Simulation summary

At the HSEsol level, TaIr<sub>17</sub>Al<sub>54</sub> intermetallic [R3m] shows a density of states within about 0.4 eV of the Fermi energy of 0.137 states/eV per atom.
At the vdW-DF3-opt1 level, a neutral Ba interstitial in Ba2Pd6AlB [C2/m] (30-atom cell) shows a density of states within about 0.4 eV of the Fermi energy of 0.386 states/eV per atom.
According to DFT (PBEsol), ordered SrZnGe<sub>0.5</sub>Sn<sub>0.5</sub> [P-6m2] has a density of states within about 0.4 eV of the Fermi energy of 0.310 states/eV per atom.
According to r²SCAN+SOC, a neutral Mo-on-vanadium antisite (Mo<sub>V</sub>) in V<sub>3</sub>Mo<sub>4</sub> intermetallic [R-3] (28-atom supercell) has a density of states within about 0.4 eV of the Fermi energy of 0.650 states/eV per atom.
According to r²SCAN+rVV10, a neutral Ni-on-Mn antisite (Ni<sub>Mn</sub>) in MnNi<sub>2</sub>Zn intermetallic [P4/mmm] (32-atom supercell) has a density of states within about 0.4 eV of the Fermi energy of 0.388 states/eV per atom, a spin polarization P close to the Fermi level of -18.23 %, a cell spin magnetic moment of 36.16 μB and a max. atomic spin moment m<sub>s</sub> of 3.791 μB.
At the DFT (PBEsol) level, a neutral Hf vacancy (next to 2 Hf, 4 In and 8 Zn) in Hf2Zn3In [Fmmm] (36-atom cell) shows a density of states within about 0.4 eV of the Fermi energy of 0.519 states/eV per atom.
According to hybrid DFT (HSE06), Re on the W site (Re<sub>W</sub>) in WRh<sub>3</sub> intermetallic [P6<sub>3</sub>/mmc] (dopant: Re, 16.7%) has a density of states within about 0.4 eV of the Fermi energy of 0.587 states/eV per atom.
According to DFT (r2SCAN), Pt<sub>2</sub>Ni<sub>2</sub>Cu<sub>3</sub>Ru intermetallic [I4mm] has a density of states within about 0.4 eV of the Fermi energy of 0.968 states/eV per atom, a spin polarization P close to the Fermi level of -49.81 % and a max. atomic spin moment m<sub>s</sub> of 1.574 μB.
According to HSE12, an isolated sheet of tantalum nickel telluride (TaNi<sub>2</sub>Te<sub>3</sub>) has a density of states within about 0.4 eV of the Fermi energy of 0.217 states/eV per atom.
According to r²SCAN+rVV10, Pd<sub>5</sub>Sn intermetallic [R32] has a density of states within about 0.4 eV of the Fermi energy of 0.665 states/eV per atom.
At the optPBE-vdW level, Y<sub>2</sub>VRh<sub>3</sub> intermetallic [R-3m] shows a density of states within about 0.4 eV of the Fermi energy of 0.664 states/eV per atom.
According to vdW-DF2, strontium nickel bismuth oxide (Sr<sub>2</sub>NiBiO<sub>6</sub>) [I4/mmm] has a density of states within about 0.4 eV of the Fermi energy of 0.223 states/eV per atom.